Calculated properties

MgSb4Te7 (P-3m1) by r2SCAN+rVV10 (remark: without LO-TO splitting) => highest Γ-point phonon frequency 226 1/cm
Cd4TeSe3 (R3m) by r2SCAN+rVV10 (remark: without LO-TO splitting) => highest Γ-point phonon frequency 197 1/cm